Simulation summary

1. HfIr3 [Pm-3m]: PBE lowest zone-center optical phonon frequency (negative if imaginary) 126.8 cm^-1
2. TaN [#194], -4.5% (0001) biaxial strain, out-of-plane dimension fixed: PBEsol lowest zone-center optical phonon frequency (negative if imaginary) 167.9 cm^-1
3. R8 Si [R-3], +1% biaxial strain in the (0001) plane, other dimensions held: SevenNet-0 (machine-learned potential) lowest zone-center optical phonon frequency (negative if imaginary) 111.2 cm^-1
4. Cr4AlCuS8 [#216], +1.5% (001) biaxial strain, out-of-plane dimension fixed: PBE lowest zone-center optical phonon frequency (negative if imaginary) 111.8 cm^-1
5. Hg2SSe [P-4m2]: PBEsol+D3 lowest zone-center optical phonon frequency (negative if imaginary) 19.59 cm^-1
6. Sn4Pb9Si3 [P3m1]: PET-MAD-S 1.6 (machine-learned potential) lowest zone-center optical phonon frequency (negative if imaginary) 12.93 cm^-1
7. Ge5Si [#44]: GFN1-xTB (tight binding) lowest zone-center optical phonon frequency (negative if imaginary) 65.81 cm^-1
8. GaAs, +2% (110) biaxial strain, out-of-plane dimension fixed: MACE-MPA-0 (machine-learned potential) lowest zone-center optical phonon frequency (negative if imaginary) 231.7 cm^-1
9. ZnHgTe2 [#156], +0.5% [0001] uniaxial strain: PBE lowest zone-center optical phonon frequency (negative if imaginary) 18.48 cm^-1
10. brizziite (NaSbO3), (0001) in-plane biaxial strain of +1.2%: PET-OMAD-S (machine-learned potential) lowest zone-center optical phonon frequency (negative if imaginary) 144.4 cm^-1
11. rhombohedral WS2: LDA lowest zone-center optical phonon frequency (negative if imaginary) 302.7 cm^-1
12. Cd6Se3TeS2 [P2]: PET-OMat-S (machine-learned potential) lowest zone-center optical phonon frequency (negative if imaginary) 14.68 cm^-1
13. MgAu2 [#139]: r2SCAN lowest zone-center optical phonon frequency (negative if imaginary) 79.07 cm^-1
14. CuPtSb [F-43m]: SevenNet-l3i5 (machine-learned potential) lowest zone-center optical phonon frequency (negative if imaginary) 109.7 cm^-1
15. In2Cu2SSe3 [#5]: PET-OMAD-S (machine-learned potential) lowest zone-center optical phonon frequency (negative if imaginary) 55.86 cm^-1
16. Ge5SnN8 [#82]: SevenNet-l3i5+D3(BJ) (machine-learned potential) lowest zone-center optical phonon frequency (negative if imaginary) 101.8 cm^-1